Computed values

Formula & Symmetry & Theory & Result & experiment \\
\hline
barium lead fluoride BaPbF$_{6}$ & C2/m & r2SCAN+rVV10 & density 6.68 g/cm³; energy above competing phases 13 meV/atom; cohesive energy 4.33 eV/atom & - \\
Ti$_{2}$CO & R-3m & r2SCAN+rVV10 & density 5.15 g/cm³; cohesive energy 7.00 eV/atom; states at Fermi level 0.443 per eV per atom & - \\
cesium aluminum oxide CsAlO$_{2}$ & Fd-3m & r2SCAN meta-GGA & density 4.75 g/cm³; energy above competing phases -162 meV/atom; cohesive energy 5.26 eV/atom & - \\
Y2ScTc & Pnma & r2SCAN meta-GGA & density 5.25 g/cm³; energy above competing phases 52 meV/atom; cohesive energy 4.71 eV/atom; states at Fermi level 0.83 per eV per atom & - \\
yttrium scandium arsenide YScAs$_{2}$ & R-3m & r2SCAN meta-GGA & density 5.22 g/cm³; cohesive energy 5.16 eV/atom; states at Fermi level 0.094 per eV per atom & - \\
Ac3InO6 & R-3 & r2SCAN meta-GGA & density 8.06 g/cm³; energy above competing phases 69 meV/atom; cohesive energy 6.13 eV/atom & - \\
scheelite-type BaWO4 & I41/a & r2SCAN meta-GGA & density 6.33 g/cm³; energy above competing phases -91 meV/atom; cohesive energy 6.44 eV/atom & density 6.4 g/cm³ (tetragonal) \\
Li3CoNi3Al7 & R-3 & r2SCAN meta-GGA & density 4.30 g/cm³; energy above competing phases 17 meV/atom; cohesive energy 3.94 eV/atom; states at Fermi level 0.30 per eV per atom & - \\
zirconium niobium aluminum carbide ZrNbAlC & P-6m2 & r2SCAN meta-GGA & density 5.86 g/cm³; energy above competing phases 52 meV/atom; cohesive energy 6.50 eV/atom; states at Fermi level 0.37 per eV per atom & - \\
LiBaBi & P-6m2 & r2SCAN+rVV10 & density 5.89 g/cm³; energy above competing phases 56 meV/atom; cohesive energy 3.11 eV/atom & - \\
LuYHg2 & Fm-3m & r2SCAN meta-GGA & density 11.24 g/cm³; energy above competing phases 2 meV/atom; cohesive energy 2.89 eV/atom; states at Fermi level 0.62 per eV per atom & - \\
ThSbAs & I4/mmm & r2SCAN+rVV10 & density 8.95 g/cm³; cohesive energy 5.21 eV/atom; states at Fermi level 0.261 per eV per atom & - \\
Cs2TlScF6 & Fm-3m & r2SCAN+rVV10 & density 5.20 g/cm³; energy above competing phases 1 meV/atom; cohesive energy 4.72 eV/atom & - \\
chalcopyrite CuBSe$_{2}$ & - & r2SCAN meta-GGA & density 5.71 g/cm³; cohesive energy 3.97 eV/atom & - \\
lithium nitride LiN & Immm & r2SCAN meta-GGA & density 1.93 g/cm³; cohesive energy 3.52 eV/atom & - \\
Ga2Al4Si5P5 & P-4m2 & r2SCAN meta-GGA & density 2.74 g/cm³; cohesive energy 4.18 eV/atom; states at Fermi level 0.057 per eV per atom & - \\
ZrTeS2 & P21/m & r2SCAN+rVV10 & density 5.04 g/cm³; energy above competing phases 68 meV/atom; cohesive energy 4.94 eV/atom & - \\
molybdenum nickel aluminum boride Mo$_{2}$NiAl$_{2}$B$_{2}$ & Cmmm & r2SCAN meta-GGA & density 6.80 g/cm³; energy above competing phases 38 meV/atom; cohesive energy 5.59 eV/atom; states at Fermi level 0.33 per eV per atom & - \\
Sr4NiPdCu2 & Pmma & r2SCAN meta-GGA & density 4.28 g/cm³; energy above competing phases 19 meV/atom; cohesive energy 3.16 eV/atom; states at Fermi level 0.70 per eV per atom & - \\
La-Pt-Zn compound La$_{3}$Pt$_{4}$Zn$_{4}$ & Immm & r2SCAN meta-GGA & density 10.79 g/cm³; energy above competing phases -20 meV/atom; cohesive energy 4.64 eV/atom; states at Fermi level 0.49 per eV per atom & - \\
Na3Au3As2 & R-3m & r2SCAN meta-GGA & density 7.32 g/cm³; energy above competing phases 22 meV/atom; cohesive energy 2.86 eV/atom & - \\
hafnium tin boride Hf$_{6}$Sn$_{2}$B & P-62m & r2SCAN meta-GGA & density 12.27 g/cm³; energy above competing phases -4 meV/atom; cohesive energy 6.15 eV/atom; states at Fermi level 0.42 per eV per atom & - \\
K2BaGe2Te2O12 & P-3 & vdW-DF-cx & density 4.75 g/cm³ & - \\
barium lead tin oxide Ba$_{2}$PbSnO$_{6}$ & Fm-3m & r2SCAN meta-GGA & density 7.75 g/cm³; energy above competing phases 12 meV/atom; cohesive energy 4.90 eV/atom; states at Fermi level 0.01 per eV per atom & - \\
zirconium germanide ZrGe$_{3}$ & Cmcm & r2SCAN+rVV10 & density 7.06 g/cm³; energy above competing phases 90 meV/atom; cohesive energy 4.95 eV/atom; states at Fermi level 0.25 per eV per atom & - \\
LiCu4Al & F-43m & DFT (PBEsol) & density 6.19 g/cm³; states at Fermi level 0.43 per eV per atom & - \\
TaO2I & Cmcm & r2SCAN meta-GGA & density 7.15 g/cm³; energy above competing phases -18 meV/atom; cohesive energy 6.07 eV/atom & - \\
CdNaAsTe$_{3}$ & R3m & r2SCAN meta-GGA & density 5.31 g/cm³; cohesive energy 2.40 eV/atom & - \\
As8O11 & P1 & r2SCAN meta-GGA & density 3.89 g/cm³; energy above competing phases 51 meV/atom; cohesive energy 4.02 eV/atom & - \\
Ca-Pt-Bi compound CaPtBi & F-43m & DFT (PBEsol) & density 9.80 g/cm³; states at Fermi level 0.66 per eV per atom & - \\
ThGeSe & I4/mmm & r2SCAN meta-GGA & density 8.76 g/cm³; energy above competing phases -103 meV/atom; cohesive energy 5.57 eV/atom; states at Fermi level 0.16 per eV per atom & ThGeSe (P4/nmm): density 8.91 g/cm³ (from X-ray cell) \\
lithium bismuth selenide Li$_{5}$BiSe$_{4}$ & Immm & r2SCAN+rVV10 & density 4.33 g/cm³; energy above competing phases 58 meV/atom; cohesive energy 3.27 eV/atom & - \\